Simulation summary

* P<sub>4</sub>N<sub>6</sub>O (#58), (010)-oriented surface, 3.4 Å thin film: r2SCAN+D3(BJ)-ATM ionization energy 6.09 eV